Simulation summary

formula; symmetry; case; functional; remark; result
anatase titanium(IV) oxide; I4₁/amd; N atom occupying an O lattice site, total spin moment of 2 μB in the +3 charge state and 1 μB in the +2 charge state, with a metastable structure in the +2 charge state; r2SCAN; "one charge is never the lowest (negative U); the host also self-traps holes; such energies were too low in their lab check"; vertical emission energy for radiative capture of a hole by the defect in charge state +2 0.21 eV
AlN (aluminium nitride); -; Hf atom occupying an Al lattice site complexed with a vacant N site, N↑ − N↓ equivalent to 1 μB at q = +1 and 2 μB at q = 0; HSE06; such energies were too low in their lab check; "vertical photoluminescence energy for electron capture at charge +1 1.52 eV; vertical photoionization energy for electron emission from charge state 0 2.98 eV; vertical emission energy for radiative capture of a hole by the defect in charge state 0 2.61 eV; E_abs for hole photoemission to the valence band from q = +1 (vertical) 4.08 eV"
alpha-Al2O3; R-3c; Mn on Al's site, net spin 4 μB at charge 0 and 5 μB at charge -1; DD-r2SCAN; such values missed their lab check; "vertical photoluminescence energy for electron capture at charge 0 3.82 eV; vertical photoionization energy for electron emission from charge state -1 7.29 eV; vertical emission energy for radiative capture of a hole by the defect in charge state -1 2.86 eV; E_abs for hole photoemission to the valence band from q = 0 (vertical) 6.33 eV"
Si (elemental silicon); -; Au substitutional complexed with interstitial Mn, N↑ − N↓ equivalent to 4 μB at q = 0 and 5 μB at q = -1; HISS; such values missed their lab check; "vertical photoluminescence energy for electron capture at charge 0 0.34 eV; vertical photoionization energy for electron emission from charge state -1 0.55 eV; vertical emission energy for radiative capture of a hole by the defect in charge state -1 0.88 eV; E_abs for hole photoemission to the valence band from q = 0 (vertical) 1.08 eV"
o-hafnium(IV) oxide; Pca2₁; La atom occupying a Hf lattice site, N↑ − N↓ equivalent to 1 μB at q = 0 and 0 μB at q = -1; HSE06; "the same atoms are lower as another defect; such energies were too low in their lab check"; "vertical photoluminescence energy for electron capture at charge 0 3.78 eV; E_abs for hole photoemission to the valence band from q = 0 (vertical) 2.31 eV"
HfZrO4; Pc; C on O's site, on the O site with 2 Hf + 2 Zr neighbours at a mean 2.19 Å, net spin 1 μB at charge +5 and 0 μB at charge +4; HSE06; "it has rearranged away from the named sites; one charge is never the lowest (negative U); an unsure charge correction; a lower structure may be missing; the host also self-traps holes; such energies were too low in their lab check"; "vertical emission energy for radiative capture of a hole by the defect in charge state +4 0.25 eV; E_abs for hole photoemission to the valence band from q = +5 (vertical) 3.37 eV"
zinc-blende SiGe; -; P atom occupying a Ge lattice site complexed with a vacant Ge site, ordered compound, not a random alloy, M_tot(q = 0) = 1 μB, M_tot(q = -1) = 0 μB; HISS; "the same atoms are lower as another defect; it has rearranged away from the named sites; a lower electronic state was found; such values missed their lab check"; "vertical photoluminescence energy for electron capture at charge 0 0.27 eV; vertical photoionization energy for electron emission from charge state -1 0.97 eV; vertical emission energy for radiative capture of a hole by the defect in charge state -1 0.39 eV; E_abs for hole photoemission to the valence band from q = 0 (vertical) 1.08 eV"
monoclinic zirconium(IV) oxide; P2₁/c; Y atom occupying a Zr lattice site, total spin moment of 2 μB in the +1 charge state and 1 μB in the 0 charge state, with a metastable structure in the +1 charge state; HSE06; "the same atoms are lower as another defect; such energies were too low in their lab check"; vertical photoluminescence energy for electron capture at charge +1 3.82 eV
sinoite (disilicon dinitride oxide); -; Ni atom occupying a Si lattice site, N↑ − N↓ equivalent to 3 μB at q = -1 and 2 μB at q = -2; HSE06; such energies were too low in their lab check; "vertical photoluminescence energy for electron capture at charge -1 2.36 eV; vertical photoionization energy for electron emission from charge state -2 4.10 eV; vertical emission energy for radiative capture of a hole by the defect in charge state -2 2.49 eV; E_abs for hole photoemission to the valence band from q = -1 (vertical) 4.24 eV"
4H-SiC; P63mc; Si on C's site next to interstitial O, on the hexagonal site of C, net spin 0 μB at charge +2 and 1 μB at charge +1, in a metastable form at charge +1; r2SCAN; "one charge is never the lowest (negative U); such energies were too low in their lab check"; "vertical photoluminescence energy for electron capture at charge +2 0.53 eV; vertical photoionization energy for electron emission from charge state +1 2.56 eV; E_abs for hole photoemission to the valence band from q = +2 (vertical) 2.08 eV"
cubic yttrium sesquioxide; -; N atom occupying an O lattice site, total spin moment of 1 μB in the +4 charge state and 2 μB in the +3 charge state, with a metastable structure in the +3 charge state; r2SCAN; "it has rearranged away from the named sites; one charge is never the lowest (negative U); a lower electronic state was found; such energies were too low in their lab check"; "vertical photoluminescence energy for electron capture at charge +4 1.57 eV; vertical photoionization energy for electron emission from charge state +3 3.58 eV"
MgO; Fm-3m; Fe on Mg's site, net spin 5 μB at charge +1 and 4 μB at charge 0; DD-r2SCAN; such values missed their lab check; "vertical photoluminescence energy for electron capture at charge +1 3.14 eV; vertical photoionization energy for electron emission from charge state 0 5.80 eV; vertical emission energy for radiative capture of a hole by the defect in charge state 0 2.82 eV; E_abs for hole photoemission to the valence band from q = +1 (vertical) 5.48 eV"
GaN (gallium mononitride); -; In atom occupying a Ga lattice site complexed with a vacant Ga site, total spin moment of 2 μB in the -1 charge state and 1 μB in the -2 charge state, with a metastable structure in the -2 charge state; DD-r2SCAN; such values missed their lab check; "vertical photoluminescence energy for electron capture at charge -1 0.89 eV; vertical photoionization energy for electron emission from charge state -2 2.11 eV; vertical emission energy for radiative capture of a hole by the defect in charge state -2 1.58 eV; E_abs for hole photoemission to the valence band from q = -1 (vertical) 2.80 eV"
β-trisilicon tetranitride; P6₃/m; Ti atom occupying a Si lattice site complexed with interstitial H, N↑ − N↓ equivalent to 0 μB at q = -1 and 1 μB at q = -2; r2SCAN; such energies were too low in their lab check; "vertical photoluminescence energy for electron capture at charge -1 0.12 eV; vertical photoionization energy for electron emission from charge state -2 1.57 eV; vertical emission energy for radiative capture of a hole by the defect in charge state -2 3.42 eV; E_abs for hole photoemission to the valence band from q = -1 (vertical) 4.87 eV"
InP (indium monophosphide); -; Sb atom occupying an In lattice site, N↑ − N↓ equivalent to 0 μB at q = +2 and 1 μB at q = +1; HSE06; such energies were too low in their lab check; "vertical photoluminescence energy for electron capture at charge +2 0.22 eV; vertical photoionization energy for electron emission from charge state +1 0.76 eV; vertical emission energy for radiative capture of a hole by the defect in charge state +1 0.59 eV; E_abs for hole photoemission to the valence band from q = +2 (vertical) 1.13 eV"
zinc-blende boron monoarsenide; -; vacant As site, N↑ − N↓ equivalent to 0 μB at q = +1 and 1 μB at q = 0; r2SCAN; "the same atoms are lower as another defect; such energies were too low in their lab check"; "vertical photoluminescence energy for electron capture at charge +1 0.82 eV; vertical photoionization energy for electron emission from charge state 0 0.94 eV; vertical emission energy for radiative capture of a hole by the defect in charge state 0 0.44 eV; E_abs for hole photoemission to the valence band from q = +1 (vertical) 0.55 eV"
rutile SnO2; P42/mnm; Fe on Sn's site, net spin 3 μB at charge +1 and 4 μB at charge 0; HSE06; "a lower electronic state was found; such energies were too low in their lab check"; "vertical photoluminescence energy for electron capture at charge +1 1.36 eV; E_abs for hole photoemission to the valence band from q = +1 (vertical) 1.50 eV"
CdTe (cadmium(II) telluride); -; Ta atom occupying a Cd lattice site, N↑ − N↓ equivalent to 1 μB at q = +2 and 2 μB at q = +1; DD-r2SCAN; such values missed their lab check; "vertical photoluminescence energy for electron capture at charge +2 1.02 eV; vertical photoionization energy for electron emission from charge state +1 1.53 eV; vertical emission energy for radiative capture of a hole by the defect in charge state +1 0.27 eV; E_abs for hole photoemission to the valence band from q = +2 (vertical) 0.77 eV"
bixbyite diindium trioxide; Ia3̄; Au atom occupying an In lattice site, In site with 6 O ligands, mean bond length 2.18 Å, net spin moment 1 μB when the charge is +1 and 0 μB when it is 0, metastable geometry at charge 0; r2SCAN; "one charge is never the lowest (negative U); the host also self-traps holes; such energies were too low in their lab check"; vertical emission energy for radiative capture of a hole by the defect in charge state 0 0.20 eV
ZnO (zinc monoxide); -; In atom occupying a Zn lattice site complexed with interstitial H, total spin moment of 1 μB in the +1 charge state and 0 μB in the 0 charge state, with a metastable structure in the +1 charge state; HISS; "one charge is never the lowest (negative U); the pair isn't bound at some charges; such values missed their lab check"; "vertical photoluminescence energy for electron capture at charge +1 0.35 eV; vertical photoionization energy for electron emission from charge state 0 2.76 eV; vertical emission energy for radiative capture of a hole by the defect in charge state 0 0.70 eV; E_abs for hole photoemission to the valence band from q = +1 (vertical) 3.11 eV"
hexagonal La2O3; P-3m1; Sb on La's site, net spin 0 μB at charge +2 and 1 μB at charge +1, in a metastable form at charge +2; r2SCAN; "one charge is never the lowest (negative U); such energies were too low in their lab check"; "vertical photoluminescence energy for electron capture at charge +2 1.70 eV; vertical photoionization energy for electron emission from charge state +1 4.16 eV"
antiferrodistortive strontium titanium trioxide; -; Pd atom occupying a Ti lattice site, N↑ − N↓ equivalent to 1 μB at q = -1 and 2 μB at q = -2; HISS; "depends on the cell's size; may include a distortion of the host itself; such values missed their lab check"; "vertical photoluminescence energy for electron capture at charge -1 0.11 eV; vertical photoionization energy for electron emission from charge state -2 2.82 eV; vertical emission energy for radiative capture of a hole by the defect in charge state -2 1.24 eV; E_abs for hole photoemission to the valence band from q = -1 (vertical) 3.94 eV"
GaP (gallium monophosphide); -; Ga self-interstitial, total spin moment of 1 μB in the +2 charge state and 0 μB in the +1 charge state, with a metastable structure in the +1 charge state; DD-r2SCAN; such values missed their lab check; "vertical photoluminescence energy for electron capture at charge +2 1.59 eV; vertical photoionization energy for electron emission from charge state +1 1.81 eV; vertical emission energy for radiative capture of a hole by the defect in charge state +1 0.54 eV; E_abs for hole photoemission to the valence band from q = +2 (vertical) 0.76 eV"
GaAs (gallium monoarsenide); -; interstitial Ru, N↑ − N↓ equivalent to 1 μB at q = +1 and 2 μB at q = 0; r2SCAN; such energies were too low in their lab check; "vertical photoluminescence energy for electron capture at charge +1 0.44 eV; vertical photoionization energy for electron emission from charge state 0 0.74 eV; vertical emission energy for radiative capture of a hole by the defect in charge state 0 0.22 eV; E_abs for hole photoemission to the valence band from q = +1 (vertical) 0.52 eV"
rutile germanium(IV) oxide; P4₂/mnm; Fe atom occupying a Ge lattice site, N↑ − N↓ equivalent to 3 μB at q = +1 and 2 μB at q = 0; HSE06; such energies were too low in their lab check; "vertical photoluminescence energy for electron capture at charge +1 2.92 eV; E_abs for hole photoemission to the valence band from q = +1 (vertical) 0.85 eV"
α-quartz SiO2; P3221; Zr on Si's site next to interstitial H, net spin 1 μB at charge 0 and 0 μB at charge -1, in a metastable form at charge 0; HSE06; "one charge is never the lowest (negative U); such energies were too low in their lab check"; "vertical photoluminescence energy for electron capture at charge 0 0.74 eV; vertical photoionization energy for electron emission from charge state -1 5.98 eV; vertical emission energy for radiative capture of a hole by the defect in charge state -1 1.84 eV; E_abs for hole photoemission to the valence band from q = 0 (vertical) 7.08 eV"
cubic Sc2O3; Ia-3; vacancy of O, net spin 1 μB at charge +1 and 0 μB at charge 0; r2SCAN; such energies were too low in their lab check; "vertical photoluminescence energy for electron capture at charge +1 0.21 eV; vertical photoionization energy for electron emission from charge state 0 1.76 eV; vertical emission energy for radiative capture of a hole by the defect in charge state 0 2.68 eV; E_abs for hole photoemission to the valence band from q = +1 (vertical) 4.23 eV"
C (carbon); Fd3̄m; Be–vacancy pair, N↑ − N↓ equivalent to 1 μB at q = -1 and 2 μB at q = -2; HSE06; such energies were too low in their lab check; "vertical photoluminescence energy for electron capture at charge -1 2.49 eV; vertical photoionization energy for electron emission from charge state -2 2.70 eV; vertical emission energy for radiative capture of a hole by the defect in charge state -2 2.59 eV; E_abs for hole photoemission to the valence band from q = -1 (vertical) 2.81 eV"
CuAu-I ordered InGaAs₂; -; Pd atom occupying a Ga lattice site, N↑ − N↓ equivalent to 1 μB at q = 0 and 0 μB at q = -1; DD-r2SCAN; such values missed their lab check; "vertical photoluminescence energy for electron capture at charge 0 0.10 eV; vertical photoionization energy for electron emission from charge state -1 0.35 eV; vertical emission energy for radiative capture of a hole by the defect in charge state -1 0.30 eV; E_abs for hole photoemission to the valence band from q = 0 (vertical) 0.55 eV"
beta-gallium sesquioxide; -; S atom occupying an O lattice site complexed with interstitial H, O site surrounded by 3 Ga atoms averaging 1.91 Å away, m_tot(q = +2) = 1 μB, m_tot(q = +1) = 0 μB; r2SCAN; "one charge is never the lowest (negative U); the pair isn't bound at some charges; such energies were too low in their lab check"; vertical photoluminescence energy for electron capture at charge +2 2.08 eV
Ge (germanium); -; Al substitutional complexed with a S substitutional, N↑ − N↓ equivalent to 0 μB at q = +1 and 1 μB at q = 0; HSE06; "depends on the cell's size; such energies were too low in their lab check"; "vertical photoluminescence energy for electron capture at charge +1 0.21 eV; vertical photoionization energy for electron emission from charge state 0 0.29 eV; vertical emission energy for radiative capture of a hole by the defect in charge state 0 0.50 eV; E_abs for hole photoemission to the valence band from q = +1 (vertical) 0.58 eV"